Pd5Cu3 (I4mm, No. 107) / r²SCAN+D3(BJ)-ATM / theoretical band gap Eg: 0.00 eV
HfZrTaSe6 (Cm, No. 8), on the lattice of HfZrTaS6 / HISS / theoretical band gap Eg: 0.00 eV